Calculated properties

Ni$_2$PtMn (P4/mmm) by DFT-r2SCAN => net magnetic moment 1.37 μB per atom
CrNiSe$_2$ (P$\bar{3}$1m) by BLYP (remark: not the ground state) => net magnetic moment 0.69 μB per atom
AuFeI4 (I-4), on the lattice of AgFeI4 by rev-vdW-DF2 => net magnetic moment 0.82 μB per atom
CoBi$_2$O$_6$ (P$\bar{3}$1m), +1.6% uniaxial strain parallel to [0001] by r2SCAN+rVV10 => net magnetic moment 0.34 μB per atom
VSTe (P3m1) by HSE06+D3(BJ) => net magnetic moment 0.56 μB per atom
CoPt$_2$Ni (P2/m) by WC => net magnetic moment 0.81 μB per atom
TaMnIrNi (Pmmm) by DFT-PBEsol => net magnetic moment 0.42 μB per atom
tetrataenite (NiFe) by DFT-r2SCAN => net magnetic moment 1.78 μB per atom [observed: Fe0.5Ni0.5 (alloy, Fm-3m): saturation moment per atom = 1.56 μB (single crystal, 300 K, disordered, volume magnetization)]